First-principles data

Within DFT-PBE, tetragonal magnesium lead phosphide (Mg2PbP2) (P-4m2) is found to have a lattice constant a of 3.777 Å, a lattice constant c of 7.815 Å, a density of 4.733 g/cm³, a mean distance to the nearest neighbour of 2.710 Å and a mean distance from Pb to its 4 nearest neighbours of 2.973 Å.

orthorhombic titanium ruthenium oxide (TiRuO4) (Cmmm) was studied in DFT-PBE, where its energy of formation equals -1.9 eV per atom.

Within DFT-PBEsol, N-site Si (Si_{N}) (site 3 of 4) in monoclinic indium aluminum nitride (In3AlN4) (Cm) (1 out of 16) is found to have a substitution energy of 3.9 eV.

The (001) surface of TaNb2C3 (Immm) (19.0 Å film) was studied in DFT-PBE, where its mean distance to the nearest neighbour equals 2.200 Å, its distance between the film's outermost nuclei equals 17.41 Å and its shortest distance between two atoms equals 2.094 Å.